Q: What does PBEsol give for rhombohedral ordered InP$_{0.5}$Sb$_{0.5}$(11$\bar{2}$0) (R3m) (6.6 Å slab)?
A: The surface energy per unit area is 0.51 J m-2.

Q: What does MACE-MPA-0 (machine-learned potential) give for orthorhombic NbW(100) (Cmmm) (8.0 Å slab)?
A: The surface energy per unit area is 2.99 J m-2.